Formula & Space group & System & Method & Remark & Result \\
\hline
monoclinic Ga$_2$O$_3$ & - & P on the O site, charge 0, spin 1/2, on the O site with 3 Ga at a mean 1.91 Å, about Cs symmetry, nucleus: Ga with 3 O at 1.83 to 1.84 Å and 1 P at 2.20 Å, 2.2 Å from the atom with the most spin & DD-PBE0 on HSE06 geometries & this charge is never the stable one & nuclear quadrupole coupling constant (NQCC) of gallium-69 6.83 MHz; atomic spin population (Voronoi partitioning) 0.011 electrons \\
wurtzite-type GaN with scandium substituted on 25% of the cation sites & - & (0001) film, -2% biaxial strain, one Ga$_{36}$Sc$_{12}$N$_{48}$ SQS & PBEsol & the same calculation in r2SCAN+rVV10 missed its lab check & ε∞ (E ⊥ c) 6.07; electronic dielectric constant along [0001] 6.32 \\
dimerized Ge(100)-(2×1) slab with one Ge–OH and one Ge–H bond per dimer (all Ge–OH on the same side of the row) & - & band of the umbrella of CH3 bonded to C (mixed with the wag of CH2 bonded to C and N; 3 modes per cell) at the reacting site after the step O-H* + Hf(NEtMe)4 → O-Hf(NEtMe)3* + HNEtMe, cell covering 1.3 square nanometres & r²SCAN+rVV10 & the product may have lower forms & ν̃_harm of the band's lowest-wavenumber component 1377 cm⁻¹; highest harmonic normal-mode frequency within the band 1397 cm⁻¹; harmonic vibrational wavenumber for light polarised along the surface normal 1394 cm⁻¹; ν̃_harm for in-plane polarised light 1385 cm⁻¹ \\
aqueous-phase process H$_3$PO$_4$ + SiCl(OH)$_2$(NHSiH$_3$) → SiH$_3$(NH$_2$) + SiCl(OH)$_2$(OP(O)(OH)$_2$) & - & 1 molar in pure water, molecules treated as undissociated, explicit solvent omitted & LC-ωPBE-D3(BJ)/SMD//B3LYP-D4 & checked against only a few measurements & reaction free energy at 25 °C -19.4 kJ/mol \\
bixbyite In$_2$O$_3$ & - & complex of Al on the In site and H in an interstitial position, charge +1, on the In site with 6 O at 2.18 Å, atom: Al with 6 O at 1.90 to 2.05 Å, part of the defect & r2SCAN & - & ground-state q$_{Bader}$(Al) 2.52 e \\
Zn$_{17}$Lu$_2$ & R$\bar{3}$m, rhombohedral & DFT-r2SCAN optimised crystal structure & PBEsol + Boltzmann transport with a constant mean free path & not checked against measurements & orbital contribution to the transverse MR ratio (3-axis avg., B·λ = 100 T·nm) 4.8 %; orbital contribution to the transverse MR ratio (3-axis avg., B·λ = 1000 T·nm) 98 %; ordinary (orbital) longitudinal magnetoresistance averaged over three axes at a field–mean-free-path product of 100 T nm 2.6 %; ordinary (orbital) longitudinal magnetoresistance averaged over three axes at a field–mean-free-path product of 1000 T nm 34 % \\
Ni$_2$LaSi & R$\bar{3}$m, rhombohedral & DFT-r2SCAN optimised crystal structure & PBEsol + Boltzmann transport with a constant relaxation time & the same calculation in r2SCAN missed its lab check on Hall coefficients for a constant mean free path; so anisotropic that a polycrystal's value can lie far from the mean & ordinary Hall coefficient for B ∥ a and ω$_{cτ}$ ≪ 1 at 295 K (R$_H$ < 0 for electrons) 1.47 ×10⁻¹⁰ m³/C; initial slope dρ_H/dB of the ordinary Hall resistivity at 295 K for B ∥ c (negative if electron-like) 2.73 ×10⁻¹⁰ m³/C; 295 K ordinary Hall coeff. (low field, avg. over directions, − for electrons, + for holes) 1.89 ×10⁻¹⁰ m³/C \\
gas-phase reaction MoH2Cp2 + Si(NH2)4 → MoH(NH2)Cp2 + SiH(NH2)3 & - & second reactant: a molecular model of an amino group; surface modeled: silicon nitride & r²SCAN-D4//ωB97X-D3(BJ) & not checked against measurements & ΔH of reaction at 298 K 134.3 kJ/mol \\